Calculated properties

r2SCAN predicts that a substitutional palladium impurity at the zirconium site in cubic ZrC (space group Fm$\bar{3}$m) (rich limits set by the pure elements or spontaneous vacancies, ignoring other compounds) (remark: not checked against measurements) has a dissolution energy of Pd from bulk Pd (Zr-rich) of 4.58 eV and a dissolution energy of Pd from bulk Pd (C-rich) of 3.44 eV.
RPBE on rescaled r²SCAN geometries gives Br at a vacancy trap site in cubic Ta (space group Im$\bar{3}$m) (Br next to 11 Ta, including the vacancy's formation, Br taken from Br2 gas) (remark: not checked against measurements) a dissolution energy neglecting zero-point vibrations of 2.39 eV and a solution energy including r2SCAN zero-point energy of 2.39 eV.
PBEsol on r²SCAN geometries predicts that a substitutional cadmium impurity at the tungsten site in trigonal W$_2$C (space group P$\bar{3}$1m) (rich limits set by the pure elements or spontaneous vacancies, ignoring other compounds) (remark: not checked against measurements) has a dissolution energy of Cd from bulk Cd (W-rich) of 2.69 eV and a dissolution energy of Cd from bulk Cd (C-rich) of 2.58 eV.
PBEsol on r²SCAN geometries gives a substitutional iron impurity at the vanadium site in trigonal V$_2$N (space group P$\bar{3}$1m) (remark: not checked against measurements) a defect formation energy of dissolved Fe, chemical potentials fixed by bulk Fe and bulk V of 1.70 eV.
PBEsol on r²SCAN geometries predicts that a substitutional rhodium impurity at the iridium site in orthorhombic IrSi (space group Pnma) (rich limits set by the pure elements or spontaneous vacancies, ignoring other compounds) (remark: not checked against measurements) has a dissolution energy of Rh from bulk Rh (Ir-rich) of -0.37 eV and a dissolution energy of Rh from bulk Rh (Si-rich) of -1.83 eV.
RPBE on rescaled r²SCAN geometries predicts that the bound O–vacancy pair, with the vacancy on the Ta site, in trigonal Ta$_2$C (space group P$\bar{3}$m1) (O next to 5 Ta and 1 C, host C displaced off the lattice sites, including the vacancy's formation, O taken from O2 gas, removed Ta referred to the pure element) (remark: not checked against measurements) has a dissolution energy neglecting zero-point vibrations of 2.00 eV and a solution energy including r2SCAN zero-point energy of 2.04 eV.
r2SCAN predicts that a substitutional chromium impurity at the molybdenum site in orthorhombic MoN (space group Pnma) (rich limits set by the pure elements or spontaneous vacancies, ignoring other compounds) (remark: not checked against measurements; the perfect host can distort, which makes this less sure) has a dissolution energy of Cr from bulk Cr (Mo-rich) of 0.01 eV and a dissolution energy of Cr from bulk Cr (N-rich) of -1.01 eV.
RPBE on r²SCAN geometries predicts that an antimony interstitial defect in tetragonal Ta$_4$N$_3$ (space group I4/mmm) (vacancy-ordered rock-salt structure) (remark: not checked against measurements) has a solution energy of Sb relative to bulk Sb of 7.75 eV.
r2SCAN gives He trapped at a vacancy of Si in Pd2Si (space group P-62m) (the lowest of the inequivalent Si sites, He next to 9 Pd, including the vacancy's formation, He taken from He gas, removed Si referred to the pure element) (remark: not checked against measurements) a dissolution energy neglecting zero-point vibrations of 3.56 eV and an E$_{sol}$ (with ZPE) of 3.63 eV.
PBEsol on r²SCAN geometries gives Pd on W's site in WN (space group Pm-3m) (remark: not checked against measurements) a defect formation energy of dissolved Pd, chemical potentials fixed by bulk Pd and bulk W of 3.32 eV.
RPBE on r²SCAN geometries gives a substitutional sodium impurity at the tantalum site in tetragonal TiTaN$_2$ (space group I4$_1$/amd) (an ordered alloy) (remark: not checked against measurements) a defect formation energy of dissolved Na, chemical potentials fixed by bulk Na and bulk Ta of 0.51 eV.
HSE06 on r²SCAN geometries gives an extra La atom in amorphous Na2Si2O5 (charge +3, Fermi level at mid-gap, mean over cells' lowest sites) (remark: not checked against measurements; a learned potential made the glass) a solution energy relative to a free lanthanum atom of -8.92 eV.
PBE0-D3(BJ) on r²SCAN+rVV10 geometries predicts that one H2O molecule in amorphous La2Hf2O7 (at one cell's lowest site, centred 2.39 Å from the nearest atom of the undisturbed glass, closest contact H to O 1.41 Å) (remark: not checked against measurements; a learned potential made the glass; for the intact gas, which may also react with the glass; a lower site may be missing) has a solution energy (relative to the free gas, negative if bound) of -0.51 eV.
optB86b-vdW on r²SCAN geometries predicts that a titanium interstitial defect in hexagonal Ta$_5$N$_6$ (space group P6$_3$/mcm) (remark: not checked against measurements) has a solution energy of Ti relative to bulk Ti of -0.63 eV.
r2SCAN predicts that an antimony interstitial defect in tetragonal Ta$_4$N$_5$ (space group I4/m) (remark: not checked against measurements; a lower, disordered structure isn't counted; a lower resting form isn't counted; it pushes an atom of Ta off its site) has a solution energy of Sb relative to bulk Sb of 7.44 eV.
RPBE on r²SCAN geometries predicts that Sn on Ru's site in RuSi (space group Pm-3m) (remark: not checked against measurements; may not be converged with the cell's size) has a defect formation energy of dissolved Sn, chemical potentials fixed by bulk Sn and bulk Ru of 5.71 eV.